DFT results

- Ti7Hf2C6 in No. 1: PET-OMAD-S (machine-learned potential) lowest optical phonon at the zone centre (negative if imaginary) 131.1 cm⁻¹
- TaTl2CsSe4 in No. 121: r2SCAN (remark: without LO-TO splitting) highest zone-center phonon 274 cm⁻¹
- Ni2Np in No. 166: PBEsol density of states within about 0.4 eV of the Fermi level 1.955 states/eV per atom, largest spin moment on one atom 2.961 μB
- GaAlIr2Fe2Hf2 in No. 115: LDA (remark: doubtful: it includes the strain energy of another functional's geometry) formation energy -0.7 eV per atom
- Ti3Re8Al in P3m1, -1.5% biaxial strain in the (0001) plane: SOGGA (remark: doubtful: the average over energy may be far from the value at the Fermi level itself, and can even change the other way) density of states within about 0.4 eV of the Fermi level 0.802 states/eV per atom
- TaV5Nb in P-1: r2SCAN longest distance from V to its first shell of neighbours 3.292 Å
- CoIrRu4 in No. 156, uniaxial [11-20] strain of -0.8%: LDA density of states within about 0.2 eV of the Fermi level 0.900 states/eV per atom, spin polarisation near the Fermi level -3.18 %, largest spin moment on one atom 1.095 μB
- Cu2MnSc8 in No. 12: BEEF-vdW density of states within about 0.4 eV of the Fermi level 1.058 states/eV per atom
- Ca4HfZr3S12 in Pm: r2SCAN hole mass (harmonic mean over directions) 0.744 m_e
- In3AlP2Sb2 in Amm2: r2SCAN electron effective mass 0.06 electron masses
- Ti2VS4Te2 in P3m1, on the lattice of W2VS4Te2: optPBE-vdW magnetic moment 0.1 μB per atom
- NiCoSn8 in C222: r2SCAN volume 23 Å³ per atom
- MnLiKO2 in No. 12, ferromagnetically ordered: PBEsol lattice constant a 10.86 Å, lattice constant b 3.407 Å, lattice constant c 8.283 Å, density 3.325 g/cm³, mean distance to the nearest neighbour 2.153 Å, β of the conventional cell 119.9 °
- Ag8Pb in I4/mmm: BEEF-vdW (remark: doubtful: the k-mesh, or the interpolation on it, may be too coarse) density of states within about 0.2 eV of the Fermi level 0.241 states/eV per atom
- In3NAs2 in P3m1, at 4 GPa: r2SCAN density of states within about 0.4 eV of the Fermi level 0.100 states/eV per atom
- Zn4SSe3 in Pmm2: r²SCAN+rVV10 theoretical band gap 2.0 eV